Computed values

When trigonal Fe1 Ni4 Pd1 [P-3m1] (2 + 2 superlattice) is calculated with PBEsol+SOC, the calculated band gap is 0.0 eV.

When a 2D sheet of S1 Sb2 Se2 (two layers, turned 180°, Se over Se) is calculated with r2SCAN+D4, the electron affinity is 4.8 eV.

We ran GGA-PBEsol on monoclinic Cd3 Se2 Te4 Zn3 [Pm] and found that its calculated band gap is 0.3 eV.

When tetragonal Ga1 Nb1 [I4_1/amd] is calculated with GGA-PBEsol, the energy of formation is -0.4 eV per atom.

We ran HSE on CaRu2SiGe [I4mm] and found that its density of states within about 0.4 eV of the Fermi level is 0.262 states/eV per atom.

We ran r²SCAN on orthorhombic Hf2 N1 Zn1 [Cmcm] and found that its density of states within about 0.4 eV of the Fermi level is 0.362 states/eV per atom.

When monoclinic Ag1 Bi1 Se3 Sr1 [P2_1/m] is calculated with HSE, the energy of formation is -0.9 eV per atom.

We ran PET-MAD-S 1.6 (machine-learned potential) on hexagonal As1 Ba2 Bi1 Cu2 [P-6m2] (1 + 1 superlattice) and found that its bulk modulus is 50 GPa.

When tetragonal Al2 Co1 Ti2 [I4mm] is calculated with GGA-PBEsol, the volume is 14 Å³ per atom.

When V2Ni3Pd3 [Pmmn] (2 + 2 superlattice) is calculated with PBEsol+DMFT, the largest lasting moment of a d shell in the paramagnet is 0.729 μB, the largest instantaneous moment of a d shell is 2.081 μB and the mass enhancement of the quasiparticles is 1.552.

When trigonal silver gallium disulfide (AgGaS2) [P3m1] is calculated with r²SCAN, the mean electron mass is 0.33 electron masses.

When monoclinic Bi1 Sb1 Sc3 Te1 [P2/c] (2 + 2 superlattice) is calculated with PET-OMAD-S (machine-learned potential), the bulk modulus is 71 GPa.

We ran HSE on Cu5Au5Sn2 [P21] (2 + 2 superlattice) and found that its energy of formation is -0.1 eV per atom.

We ran MACE-MPA-0 (machine-learned potential) on orthorhombic Ag4 Ga1 In1 [Amm2] (1 + 1 superlattice) and found that its bulk modulus is 64 GPa.

When Ti4Fe3Ir [P4/mmm] is calculated with DFT-LDA, the volume is 13 Å³ per atom.

We ran HSE on orthorhombic Au1 K1 P1 Rb1 [Ama2] and found that its volume is 30 Å³ per atom.